According to r²SCAN+rVV10, H2 adsorbed on a full inhibitor layer of acetylacetone (enol) (bound by Hacac + OH* → C5H7O2* + H2O; 3.3 per nm²) on amorphous HfO2 surface with an OH density of 6.7 nm⁻² (lateral cell area: 1.19 nm²) (remark: one patch of a glass that a learned potential made) has a shortest distance from the molecule's H to the surface's Hf of 3.03 Å and a net Bader charge of the adsorbed molecule of -0.01 e.